SrZnOS (P63mc) | GGA-PBE | calculated band gap: 2.5 eV
silver pyrosilicate (P2/c) | DD-r2SCANH with spin-orbit coupling | calculated band gap: 1.9 eV
UO2Cl2·H2O (P21/m) | r2SCAN+rVV10 | calculated band gap: 2.5 eV
Li3AuO (Pm-3m) | r2SCANh | calculated band gap: 1.6 eV